DFT results

HSE03 gives MgZnBi4O12 in Pm (remark: doubtful: it includes the strain energy of another functional's geometry) an excess enthalpy over a mechanical mixture of Pmn21 MgBi2O6 and Pmn21 ZnBi2O6 of -0.118 meV per atom.